First-principles data

Q: What does PW91 give for Pb₂Sn₄SSe₅ [Cm] (-1% uniaxial strain along [001])?
A: The theoretical band gap is 0.22 eV.

Q: What does GGA-PBE give for Cd₃SSeTe [P3m1]?
A: The bulk modulus is 43 GPa.

Q: What does DFT-LDA give for C14 YOs₂ [P6₃/mmc] (-4.5% biaxial strain in the (0001) plane)?
A: The volume is 16.5 Å³/atom.

Task: estimate the DFT-LDA result for Cr₃InN₄ [Pm3̄m] (remark: not the ground state; doubtful).
Answer: density of states within about 0.2 eV of the Fermi level 0.905 states/eV per atom and spin polarisation near the Fermi level 75.59 %